Calculated properties

Within HSE06-D3(BJ)//r2SCAN+rVV10, the etch step *In + *OH + HF(g) + NH3(g) → *In-F + H2O(g) + NH3(g) (HF turning OH into H2O, with NH3 as the proton's relay, with its F going to In) on amorphous InGaZnO4 with 6.9 OH per nm² (1.16 nm² cell) (remark: not checked against measurements; one patch of a glass that a learned potential made; the surface is metastable, as it has a lower form) is found to have a total adsorption energy of both molecules before reaction, negative if bound of -1.48 eV, a ΔE (separated reactants → separated products, best site) of -0.46 eV and an energy of the adsorbed product state with respect to the separated reactants of -1.74 eV.